DFT results

- Rb2CdGeTe4 in I-42m: r²SCAN+rVV10 ρ 5.17 g/cc, energy above the convex hull of competing phases -28 meV/atom, crystal binding energy relative to isolated atoms 2.87 eV/atom
- NaCuS2 in P21/c: r²SCAN+rVV10 ρ 3.20 g/cc, energy above the convex hull of competing phases 101 meV/atom, crystal binding energy relative to isolated atoms 3.42 eV/atom
- In2Bi2Te5 in P-3m1, trigonal: HSEsol ρ 7.54 g/cc, energy above the convex hull of competing phases 88 meV/atom
- RhLi3H4 in Cmcm, orthorhombic: DFT-r2SCAN ρ 2.90 g/cc, energy above the convex hull of competing phases -15 meV/atom, crystal binding energy relative to isolated atoms 2.91 eV/atom
- claudetite (As2O3) in P21/c: r²SCAN+rVV10 ρ 4.29 g/cc, energy above the convex hull of competing phases -127 meV/atom, crystal binding energy relative to isolated atoms 4.23 eV/atom [experimental value: density 4020 kg/m³, or 4.02 g/cm³ (monoclinic (claudetite II)), cohesive energy 4.1007 eV per atom (claudetite, 0 K)]
- LiBaBO3 in P21/c: DFT-r2SCAN ρ 4.46 g/cc, energy above the convex hull of competing phases -43 meV/atom, crystal binding energy relative to isolated atoms 5.89 eV/atom
- V3ScO9 in C2/c, monoclinic: DFT-r2SCAN ρ 2.66 g/cc, energy above the convex hull of competing phases -3 meV/atom, crystal binding energy relative to isolated atoms 6.14 eV/atom
- MnNiLiO4 in Imma, orthorhombic: r²SCAN+U ρ 4.57 g/cc, energy above the convex hull of competing phases 10 meV/atom
- Co5Mn2SiB2 in P4/mbm, tetragonal: DFT-r2SCAN ρ 7.66 g/cc, energy above the convex hull of competing phases 14 meV/atom, crystal binding energy relative to isolated atoms 5.07 eV/atom, electronic DOS g(EF) 0.41 per eV per atom
- K3AsSe3 in P213, cubic: r²SCAN+rVV10 ρ 3.19 g/cc, energy above the convex hull of competing phases -49 meV/atom, crystal binding energy relative to isolated atoms 3.06 eV/atom
- calcite-type ScBO3: DFT-r2SCAN ρ 3.44 g/cc, energy above the convex hull of competing phases -24 meV/atom, crystal binding energy relative to isolated atoms 7.00 eV/atom [experimental value: density 3.45 g/cm³ (calcite type)]
- Ti2TaMo2 in I4/mmm: r²SCAN+rVV10 ρ 9.48 g/cc, energy above the convex hull of competing phases 53 meV/atom, crystal binding energy relative to isolated atoms 6.12 eV/atom, electronic DOS g(EF) 1.00 per eV per atom